crystal & space group & functional & result \\
\hline
Mg2Sn5 & Pmmn & r²SCAN & worst-axis resistivity scaling figure of merit ρ_0 × λ 24.2 ×10⁻¹⁶ Ω m² \\
Li3Cr2HfS6 & C2/m & r²SCAN & worst-axis resistivity scaling figure of merit ρ_0 × λ 125 ×10⁻¹⁶ Ω m² \\
LaNi4Zn8 & I4/mmm & r²SCAN & worst-axis resistivity scaling figure of merit ρ_0 × λ 17.7 ×10⁻¹⁶ Ω m² \\
CaIn4SnS8 & R3m & r2SCAN+rVV10 & worst-axis resistivity scaling figure of merit ρ_0 × λ 91.8 ×10⁻¹⁶ Ω m² \\
La3Pd2Pt & Cmmm & r²SCAN & worst-axis resistivity scaling figure of merit ρ_0 × λ 13.1 ×10⁻¹⁶ Ω m² \\
YSc2MgN & P4/mmm & r²SCAN & worst-axis resistivity scaling figure of merit ρ_0 × λ 31.7 ×10⁻¹⁶ Ω m²; current spin polarization -12 % \\
Ag2CrBr6 & P-1 & r2SCAN+U+rVV10 & worst-axis resistivity scaling figure of merit ρ_0 × λ 468 ×10⁻¹⁶ Ω m²; current spin polarization 97 % \\
Sr2PdIn7 & P-4m2 & r²SCAN & worst-axis resistivity scaling figure of merit ρ_0 × λ 34.5 ×10⁻¹⁶ Ω m² \\
GdOsB2 & Pnma & r²SCAN & worst-axis resistivity scaling figure of merit ρ_0 × λ 37.3 ×10⁻¹⁶ Ω m²; current spin polarization -17 % \\
CaCo3Ge2 & P6/mmm & r²SCAN & worst-axis resistivity scaling figure of merit ρ_0 × λ 25.3 ×10⁻¹⁶ Ω m² \\
Mg2Pt3Ge2 & R3m & r²SCAN & worst-axis resistivity scaling figure of merit ρ_0 × λ 14.4 ×10⁻¹⁶ Ω m² \\
CaBi & P4/mmm & r2SCAN+rVV10 & worst-axis resistivity scaling figure of merit ρ_0 × λ 90.4 ×10⁻¹⁶ Ω m² \\
MgInAl2 & P4mm & r²SCAN & worst-axis resistivity scaling figure of merit ρ_0 × λ 9.20 ×10⁻¹⁶ Ω m² \\
LaAuIn & Pnma & r²SCAN & worst-axis resistivity scaling figure of merit ρ_0 × λ 25.8 ×10⁻¹⁶ Ω m² \\
Ba3Cu2 & P4/mbm & r²SCAN & worst-axis resistivity scaling figure of merit ρ_0 × λ 43.6 ×10⁻¹⁶ Ω m² \\
Sc3TiPt12 & P4/mmm & r²SCAN & worst-axis resistivity scaling figure of merit ρ_0 × λ 16.6 ×10⁻¹⁶ Ω m² \\